Computed values

According to HSE06+D3, LaIrSe2S [Pnma] has a volume of 20.3 Å³/atom.
At the optB86b-vdW level, cubic Sr2N [#227] shows a formation energy of -0.67 eV/atom.
At the r²SCANh level, NaTiOF3 [P21/c] (remark: without LO-TO splitting) shows a highest zone-center phonon of 940 cm-1.
According to r²SCAN+rVV10, tetragonal CdGa2GeAs4 [#82] (remark: without scattering by electrons) has a lattice thermal conductivity along a at 300 K by the Boltzmann equation in r2SCAN of 12.56 W/(m K), a lattice thermal conductivity along b at 300 K by the Boltzmann equation in r2SCAN of 12.56 W/(m K), a lattice thermal conductivity along c at 300 K by the Boltzmann equation in r2SCAN of 11.08 W/(m K), a mean lattice thermal conductivity with one isotope of each element at 300 K by the Boltzmann equation in r2SCAN of 12.28 W/(m K) and a lattice thermal conductivity in its best direction at 300 K by the Boltzmann equation in r2SCAN of 12.56 W/(m K).
According to DFT (PBEsol), hexagonal PdBe3Al2 [#194] has a volume of 11.5 Å³/atom.
At the r²SCAN, intrinsic part, bands filled at 300 K level, tetragonal BiTa2O6 [#123] shows a spin Hall conductivity in r2SCAN of 67 ħ/e S/cm and a spin Hall conductivity in r2SCAN with the spin along its own flow of 13 ħ/e S/cm.
According to Boltzmann equation in r²SCAN+U, rhombohedral Sr3Ni2O6 [#167] (temperature: 300) has a mean width of the phonons, as a share of their frequency, in r2SCAN+U at 300 K of 2.5 % and a share of the lattice thermal conductivity that is tunnelling between modes at 300 K by the Boltzmann equation in r2SCAN+U of 8.16 %.
At the DFT (r2SCAN) level, rhombohedral Li2Si [#166] shows a spin polarisation of the current, negative for the minority spin of 0.00 %, a lowest plasma frequency of any direction of 2.43 eV, a highest plasma frequency of any direction of 4.78 eV, a resistivity times mean free path of 23.1 10⁻¹⁶ Ω m², a resistivity times mean free path, along the best axis of 17.5 10⁻¹⁶ Ω m² and a resistivity times mean free path, along the worst axis of 65.8 10⁻¹⁶ Ω m².
At the r²SCAN+rVV10 level, orthorhombic Cs2MgTe2 [#72] shows a density of 4.10 g/cm³, an energy above competing phases of -32 meV/atom and a cohesive energy of 2.97 eV/atom.
According to DFT (r2SCAN), tetragonal TaVN [#129] has a bulk modulus of 298 GPa.
At the DFT (r2SCAN) level, orthorhombic Ag2BeSiO4 [#20] shows a shear modulus of 41 GPa and a Young's modulus of 112 GPa.
At the phonons alone in PBEsol, at 300 K level, PbSc3Te6 [C2/m] shows a mean free path of electrons at 300 K of 11.5 nm.